## Mn4Co2CuAuAl8 [Fmmm]
DFT-PBE results
remark: doubtful: it includes the strain energy of another functional's geometry
excess enthalpy over a mechanical mixture of Pmmm Mn2CoAuAl4 and Pmmm Mn2CoCuAl4: -1.332 meV atom⁻¹